Calculated properties

La-123 (La-123), (0 0 1) surface plane, Cu termination above 2 O
functional: r2SCAN
electron work function: 5.94 eV

MgOScY₂ (#123), (1 1 0) surface plane, 2 Y termination above ScMgO
functional: r2SCAN
electron work function: 2.85 eV

ThSi (Pnma), (101) surface, ending in Th over Th
functional: r2SCAN
electron work function: 2.88 eV

AgMg₂Sc (#216), (1 1 0) surface plane, AgMg2Sc termination above AgMg2Sc
functional: r2SCAN
electron work function: 3.85 eV

C₂CoEr (#38), (0 1 1) surface plane, Co termination above C
functional: r2SCAN
electron work function: 4.14 eV

MnO₆ReSr₂ double perovskite, (0 0 1) surface plane, half a plane of Sr₂O₂ termination above 2 O, MnRe, 2 O, Sr₂O₂ and 2 O
functional: r2SCAN
electron work function: 2.11 eV

Ir₂PuSi₂ (#129), (1 0 1) surface plane, half a plane of Pu termination above IrSi
functional: r2SCAN
electron work function: 3.60 eV

AlBa₆Zn (#139), (1 0 1) surface plane, half a plane of Zn termination above Ba
functional: r2SCAN
electron work function: 2.23 eV